Simulation summary

When the reaction Si-O + NH3 → Si-NH2 + H-O of one molecule with one Si-O bond in amorphous La2Si2O7 (at one 1.62 Å bond picked for a low transition state, with the attacked Si bonded to 4 O, and the leaving O to 1 Si and 2 La at angles of 85° and 125° to the bond, with the molecule beside it, before it reacts) is calculated with r2SCAN+rVV10 (remark: a learned potential made the glass; other bonds change too), the interatomic distance from the attacked Si center to the leaving-group O is 1.62 Å, the distance of the molecule's nitrogen atom from the attacked silicon atom is 3.32 Å, the distance between the N of the molecule and the transferred H is 1.03 Å and the r(leaving O···transferred H) is 3.15 Å. We ran r2SCAN+rVV10 on the reaction Si-O + HCl → Si-Cl + H-O of one molecule with one Si-O bond in a-SiOCN containing 11 at.% H (Si40O40N18C10H14 cell) (at one 1.66 Å bond picked as typical, with the attacked Si bonded to 2 O, 1 N and 1 C, and the leaving O to 2 Si at an angle of 120° to the bond, at the transition state) (remark: the glass is a bond-switching model; the highest of 2 saddles) and found that its interatomic distance from the attacked Si center to the leaving-group O is 2.75 Å, its distance of the molecule's chlorine atom from the attacked silicon atom is 2.08 Å, its distance between the Cl of the molecule and the transferred H is 2.90 Å and its r(leaving O···transferred H) is 0.97 Å. When the reaction Si-O + CH3OH → Si-OCH3 + H-O of one molecule with one Si-O bond in Si2N2O in the amorphous state (at one 1.63 Å bond picked for a low transition state and for a low product, with the attacked Si bonded to 3 O and 1 N, and the leaving O to 2 Si at an angle of 120° to the bond, with the molecule beside it, before it reacts) is calculated with r2SCAN+rVV10 (remark: a learned potential made the glass), the interatomic distance from the attacked Si center to the leaving-group O is 1.68 Å, the distance of the molecule's oxygen atom from the attacked silicon atom is 1.81 Å, the distance between the O of the molecule and the transferred H is 0.98 Å and the r(leaving O···transferred H) is 3.30 Å. When the reaction Si-O + H2S → Si-SH + H-O of one molecule with one Si-O bond in fluorosilicate glass (SiOF) with 7% F (modelled as Si36F8O68) (at one 1.59 Å bond picked as typical, with the attacked Si bonded to 1 F and 3 O, and the leaving O to 2 Si at an angle of 153° to the bond, with the molecule beside it, before it reacts) is calculated with r2SCAN+rVV10 (remark: the glass is a bond-switching model), the interatomic distance from the attacked Si center to the leaving-group O is 1.59 Å, the distance of the molecule's sulfur atom from the attacked silicon atom is 3.96 Å, the distance between the S of the molecule and the transferred H is 1.34 Å and the r(leaving O···transferred H) is 3.16 Å.